compound  symmetry  case  functional  remark  result  observed
Gd2HfB4  C2/m  -  r2SCAN meta-GGA  -  bulk modulus 112 GPa  -
HgCd2Se2S  Cmc21, No. 36  -  a learned potential, on slabs that it relaxed and DFT didn't  -  mean surface energy of the equilibrium shape, from slabs that a learned potential relaxed and DFT didn't 0.47 J/m²; share of the equilibrium shape on its main form of face, from slabs that a learned potential relaxed and DFT didn't 29 %; flatness of the equilibrium shape, from slabs that a learned potential relaxed and DFT didn't 1.032; elongation of the equilibrium shape, from slabs that a learned potential relaxed and DFT didn't 1.56; sphericity of the equilibrium shape, from slabs that a learned potential relaxed and DFT didn't 0.92  -
Bi8ScIn3Nb4O28  P2/m, No. 10  -  HSE06 hybrid DFT  -  volume 13.8 Å³/atom  -
NiAs-type RhTe (10-10)  -  -  r2SCAN+rVV10  -  surface energy 0.77 J/m2  -
Sr3WO6  P21/c  -  DD-RSH-CAM with spin-orbit coupling  -  theoretical band gap 5.91 eV  -
Ba2BeN2  C2/m, No. 12  -  HSE06 hybrid DFT  -  theoretical least direct gap 1.74 eV; theoretical band gap with spin-orbit coupling 1.75 eV  -
Zn2VO4  Imma, No. 74  -  r2SCAN meta-GGA  -  density 5.53 g/cm³; energy above competing phases 25 meV/atom; cohesive energy 4.75 eV/atom  Zn2VO4 (Fd-3m): density 5200 kg/m³
WNi3 (100)  Pmmn, No. 59  spin-paired calculation  r2SCAN+rVV10  -  surface energy 3.00 J/m2  -
Nb3W(PO4)6  R3  -  r2SCAN+rVV10  with most of the surface rearranged  elongation of the equilibrium shape 1; flatness of the equilibrium shape 1.234; share of the equilibrium shape on its main form of face 53 %; mean surface energy of the equilibrium shape 0.92 J/m²; formation energy of a 5 nm particle -2.420 eV per atom; sphericity of the equilibrium shape 0.92  -
Hf2Co2Zn  P4/mbm  (210) surface  r2SCAN meta-GGA  -  surface energy 1.97 J/m2  -
Ba5Zn2(BO3)4F2  C2/c, No. 15  -  HSE06 hybrid DFT  -  net magnetic moment 0.00 μB/atom  -
Cd4TeSe3  I-42m, No. 121  -  NEVPT2  -  energy of Co²⁺'s ⁴T1(F) band 0.626 eV; energy of Co²⁺'s ⁴T1(P) band 2.23 eV  -
Cd3Te2S  P3m1, No. 156  -  r2SCAN+rVV10  -  net magnetic moment 0.00 μB/atom  -
Ca3SnTe4  R-3m, No. 166  -  r2SCAN+rVV10  -  mean surface energy of the equilibrium shape 0.414 J/m²; flatness of the equilibrium shape 1.21; elongation of the equilibrium shape 1; sphericity of the equilibrium shape 0.84; formation energy of a 5 nm particle -1.373 eV per atom  -
Cu3NbSe4  I-42m  -  r2SCAN meta-GGA  -  density 5.71 g/cm³; energy above competing phases 155 meV/atom; cohesive energy 3.98 eV/atom  -
rock-salt TbP  -  -  r2SCAN meta-GGA  -  density 6.82 g/cm³; energy above competing phases -269 meV/atom; states at Fermi level 0.08 per eV per atom  -